Simulation summary

We ran PBEsol on TiS2 [No. 141] and found that its lattice constant a is 6.812 Å and its length of lattice vector c is 9.583 Å. We ran r²SCAN on Ca substituting for Mg in Mg2MnO3 [C2/m] (1 in 8) and found that its lattice constant a is 5.285 Å, its b-axis lattice constant is 3.069 Å, its length of lattice vector c is 7.547 Å, its mean distance between the dopant and its 6 nearest neighbours is 2.242 Å and its per-atom volume change ΔV/V_0 is 4.038 %. We ran r²SCAN on substitutional Ga on the Ge site (GaGe) (next to 2 Ge and 2 Si) in GeSi2 [No. 69] (site fraction 1/12) and found that its lattice constant a is 3.885 Å, its b-axis lattice constant is 9.413 Å, its length of lattice vector c is 29.04 Å, its mean distance between the dopant and its 4 nearest neighbours is 2.425 Å and its per-atom volume change ΔV/V_0 is 0.019 %. We ran r²SCAN on substitutional Ga on the Ti site (GaTi) in a sheet of TiHfSSe3 (site fraction 1/6) and found that its lattice constant a is 3.685 Å, its b-axis lattice constant is 6.260 Å, its out-of-plane distance between the outermost atoms is 3.359 Å, its mean distance between the dopant and its 6 nearest neighbours is 2.760 Å and its change in the in-plane area per atom is 0.507 %.